Q: What does PBEsol give for Au on AO-ended BaZrO3 at +0% strain?
A: The oxide-equivalent thickness of the dead layer is -0.0885 Å of SiO₂, the SiO₂-equivalent thickness of the capacitor is 2.49 Å and the Schottky barrier height for electrons is 1.61 eV.